Computed values

| Compound | Theory | Remark | Result |
|---|---|---|---|
| Ru(0001): BH₂OC(CF₃)(CHC(CF₃)(O))* -> BHOC(CF₃)(CHC(CF₃)(O))* + H* | harmonic transition-state theory on optB88-vdW//rev-vdW-DF2 | the same calculation in rev-vdW-DF2 missed its lab check on barriers; DFT didn't follow the whole path | log10 k_fwd (s⁻¹) at 200 °C 11.7; log10 k_fwd (s⁻¹) at 300 °C 11.8; log10 k_fwd (s⁻¹) at 400 °C 11.9; 300 °C reverse rate constant per site at unit coverages, log10(k/s⁻¹) 9.0; log10 of the reactive uptake coefficient per gas-surface collision at T = 300 °C 0.0 |
| decomposition of surface-bound CH₃CHCHC to surface-bound CH₃CCHC and hydrogen adatom on Rh(111) | harmonic transition-state theory on r²SCAN+rVV10//rev-vdW-DF2 | the same calculation in rev-vdW-DF2 missed its lab check on barriers; the slab's lower magnetic state isn't used | log10 k_fwd (s⁻¹) at 200 °C 9.2; log10 k_fwd (s⁻¹) at 300 °C 10.0; log10 k_fwd (s⁻¹) at 400 °C 10.5; 300 °C reverse rate constant per site at unit coverages, log10(k/s⁻¹) 7.6 |
| reaction CH₂CHC* + O* → CHCHC* + OH* on the Ir(111) surface | harmonic transition-state theory on RPBE//rev-vdW-DF2 | - | log10 k_fwd (s⁻¹ per site, unit coverages) at 200 °C -1.0; log10 k_fwd (s⁻¹ per site, unit coverages) at 300 °C 1.5; log10 k_fwd (s⁻¹ per site, unit coverages) at 400 °C 3.2; 300 °C reverse rate constant per site at unit coverages, log10(k/s⁻¹) 4.6 |
| decomposition of surface-bound CH₂CC to surface-bound CHCC and hydrogen adatom on Mo(110) | harmonic transition-state theory on r²SCAN+rVV10//rev-vdW-DF2 | the same calculation in rev-vdW-DF2 missed its lab check on barriers | log10 k_fwd (s⁻¹) at 200 °C 8.6; log10 k_fwd (s⁻¹) at 300 °C 9.3; log10 k_fwd (s⁻¹) at 400 °C 9.8; 300 °C reverse rate constant per site at unit coverages, log10(k/s⁻¹) 4.0 |
| COH(ads) → CO(ads) + H(ads) on CoAl(110) with mixed Al/Co termination | harmonic transition-state theory on r²SCAN+rVV10//rev-vdW-DF2 | the same calculation in rev-vdW-DF2 missed its lab check on barriers; the slab's lower magnetic state isn't used | log10 k_fwd (s⁻¹) at 200 °C 4.6; log10 k_fwd (s⁻¹) at 300 °C 6.1; log10 k_fwd (s⁻¹) at 400 °C 7.2; 300 °C reverse rate constant per site at unit coverages, log10(k/s⁻¹) -7.6 |
| bond cleavage in CHCHCHCCH* yielding CHCHCCH* and CH* on a hexagonal MoSi₂(101̄1) surface terminated by Si atoms | harmonic transition-state theory on optB88-vdW//rev-vdW-DF2 | the same calculation in rev-vdW-DF2 missed its lab check on barriers | log10 k_fwd (s⁻¹) at 200 °C -0.3; log10 k_fwd (s⁻¹) at 300 °C 2.1; log10 k_fwd (s⁻¹) at 400 °C 3.7; 300 °C reverse rate constant per site at unit coverages, log10(k/s⁻¹) 0.3 |
| splitting of an AlH adsorbate into aluminum and hydrogen adatoms on the Al₃Ti(110) face terminated by its aluminum layer | harmonic transition-state theory on r²SCAN+rVV10//rev-vdW-DF2 | the same calculation in rev-vdW-DF2 missed its lab check on barriers | log10 k_fwd (s⁻¹) at 200 °C 5.0; log10 k_fwd (s⁻¹) at 300 °C 6.4; log10 k_fwd (s⁻¹) at 400 °C 7.4; 300 °C reverse rate constant per site at unit coverages, log10(k/s⁻¹) 7.4 |
| PH₃(ads) → PH₂(ads) + H(ads) on NiSi(111) with mixed Ni/Si termination | harmonic transition-state theory on RPBE//rev-vdW-DF2 | - | log10 k_fwd (s⁻¹) at 200 °C 9.0; log10 k_fwd (s⁻¹) at 300 °C 9.6; log10 k_fwd (s⁻¹) at 400 °C 10.0; 300 °C reverse rate constant per site at unit coverages, log10(k/s⁻¹) 2.2; log10 of the reactive uptake coefficient per gas-surface collision at T = 300 °C -4.2 |